Calculated properties

Sr5Cu2Zn5 in C2/m, #12 | r²SCAN | computed band gap 0.00 eV
KIn(BF4)2 in P-3, #147 | HSE06 | computed band gap 5.93 eV
CdPuF6 in R-3m, #166 | r2SCAN+U | computed band gap 2.07 eV
BaAg2SiTe2S2 in Fmm2, #42 | HSE06 | computed band gap 1.73 eV
K2CaThO4 in P2/m, #10 | HSE06 | computed band gap 4.96 eV
C6H12FeN8O8 in P-1, #2 | HSE06 | computed band gap 2.89 eV
Tl3Co2F7 in C2 | HSE06 | computed band gap 4.30 eV
Rb2CaNiBr6 in Fm-3m | HSE06 | computed band gap 3.45 eV
Hf4SnC2Te in P-6m2 | r²SCAN | computed band gap 0.00 eV
Ba2Mg2Zn in C2/c, #15 | r²SCAN | computed band gap 0.00 eV
BaZn(CO3)2 in R-3, #148 | HSE06 | computed band gap 5.86 eV
K2Tl2IrO6 in C2/m, #12 | HSE06 | computed band gap 0.00 eV
MgFe3C in R-3m | r²SCAN | computed band gap 0.00 eV
RbCoRhCl6 in C2, #5 | HSE06 | computed band gap 3.47 eV
CsNO2 in P3121, #152 | HSE06 | computed band gap 4.29 eV
MgPd3Au2 in Cmmm, #65 | HSE06 | computed band gap 0.00 eV
FeAsP in Pmn21, #31 | HSE06 | computed band gap 1.36 eV
RbKHg2As2 in P-3m1, #164 | HSE06 | computed band gap 0.00 eV
BiSc2O2 in I4/mmm, #139 | r²SCAN | computed band gap 0.00 eV
C16H11N5S2 in P-1, #2 | HSE06 | computed band gap 2.72 eV
RbScCr2O8 in Pnma | r²SCAN | computed band gap 2.87 eV
CaVTeO6 in P-31c, #163 | HSE06 | computed band gap 2.89 eV
SrHg2F8 in I422, #97 | HSE06 | computed band gap 2.35 eV
RbNpSnTe3 in P21/m, #11 | HSE06 | computed band gap 1.15 eV